{"compound": "MgCl₂(101̄4)", "system": "top Mg atom (originally bonded to 5 Cl) carrying 1 tfac (the surface has 1 Cl fewer; tfac = trifluoroacetylacetonate), 1.56 nm² cell", "method": "r2SCAN+rVV10", "atomic charge of Mg from Bader analysis [e]": 1.75, "sum of the Bader charges of the ligands [e]": -0.91, "displacement of the Mg atom toward the vacuum [Å]": 0.08, "bond length from the Mg atom to its nearest bonded surface atom [Å]": 2.41, "residual coordination number of the Mg atom to the surface": 4}